First-principles data

tetragonal Al2Pd2Ba [No. 139], wavelength: 633, thickness: 10 by DFT (PBEsol) => ⟨σ_abs⟩/V over the 400–700 nm band for a small sphere in H₂O 36.8 μm² per μm³, ⟨σ_abs⟩/V over the 700–1350 nm band for a small sphere in H₂O 4.1 μm² per μm³, mean imaginary relative permittivity ε″ due to interband transitions in the 800–2500 nm range 36.1
orthorhombic Cr3GeC [No. 63], wavelength: 633, thickness: 10 by DFT (PBEsol) => ⟨σ_abs⟩/V over the 400–700 nm band for a small sphere in H₂O 14.8 μm² per μm³, ⟨σ_abs⟩/V over the 700–1350 nm band for a small sphere in H₂O 4.5 μm² per μm³, mean imaginary relative permittivity ε″ due to interband transitions in the 800–2500 nm range 38.7
As3P [R3m], wavelength: 633, thickness: 10 by DFT (PBEsol) => ⟨σ_abs⟩/V over the 400–700 nm band for a small sphere in H₂O 6.0 μm² per μm³, ⟨σ_abs⟩/V over the 700–1350 nm band for a small sphere in H₂O 2.2 μm² per μm³, mean imaginary relative permittivity ε″ due to interband transitions in the 800–2500 nm range 61.6